DFT results

Compound, Symmetry, Theory, Mixing energy relative to InGa₄BP₆ and InAl₄BP₆ in the Cm structure [meV per atom]
InAlGa₃BP₆, "Cm, #8", GFN1-xTB (tight binding), -24.28